Computed values

Compound & Symmetry & Case & Method & Remark & Result \\
\hline
AgCuGa2O4 & P-6m2 & at 1.5 GPa & r²SCAN-L & - & volume 11.5 Å³/atom \\
PdAuZn & I4mm, No. 107 & (001) biaxial strain, ε = +2.25% & DFT-HSE06 & - & lowest optical phonon at the zone centre (negative if imaginary) 101.7 cm⁻¹ \\
Ba$_2$CdTeO$_6$ & R-3, No. 148 & - & DFT-r2SCAN & doubtful & hole mass (harmonic mean over directions) 1.532 m_e \\
K$_5$AuP$_2$ & R-3m, No. 166 & - & DFT-HSE06 & - & energy of formation -0.38 eV/atom \\
Ga$_4$Al$_2$N$_4$SbP & Cm, No. 8 & - & optB86b-vdW & - & calculated band gap 0.00 eV \\
LiReO4 & I-4 & - & DFT-r2SCAN & doubtful & mean electron mass 3.52 m_e \\
Ti5Fe & P4/mmm & - & DFT-HSE06 & - & density of states within about 0.2 eV of the Fermi level 0.744 states/eV per atom; shear modulus (Hill average) 76.28 GPa; Young's modulus (Hill average) 193.3 GPa; elastic constant C11 276.7 GPa; elastic constant C12 58.07 GPa; elastic constant C13 94.29 GPa \\
Ti2TaNbGe4As4 & I4mm & - & rev-vdW-DF2 & - & volume 17.2 Å³/atom \\